Task: estimate the DFT (PBEsol) result for rhombohedral BaH₂Ni₃V₂O₁₀ (space group R3̄m) (remark: not the ground state).
Answer: calculated HOMO-LUMO gap 0.106 eV

Q: What does DFT (r2SCAN) give for the (10-10) surface of ZnRhF6 (space group R-3) (4.3 Å film)?
A: The IP is 8.83 eV.

Task: estimate the hybrid DFT (HSE06) result for As_S (next to 2 Cu and 2 Fe) in orthorhombic Fe₂CuS₃ (space group Pnma) (1 out of 12) (remark: doubtful: it relaxed to a cell whose proportions differ from the given one's by over 8%).
Answer: D(E) averaged from about 0.4 eV below to about 0.4 eV above EF 0.281 states/eV per atom

Task: estimate the sX-LDA result for an orthorhombic PdRb₂Cl₃I(110) slab (space group Amm2) (4.1 Å thick film).
Answer: E_vac − E_CBM 3.73 eV